Calculated properties

bond scission in SiCl3I* yielding SiCl2I* + Cl* on hexagonal MoSi2(10-11) terminated by Si atoms by r²SCAN+rVV10//rev-vdW-DF2 (remark: not checked against measurements; the surface itself rearranges) → reaction energy for separately adsorbed reactants and products -1.27 eV
W(C2H4)F5(a) → WF5(a) + C2H4(a) on the tungsten (110) surface by optB88-vdW//rev-vdW-DF2 (remark: this method puts whole depositions too far uphill; a bond is so stretched that an adsorbate may be little more than its pieces) → reaction energy for separately adsorbed reactants and products -1.15 eV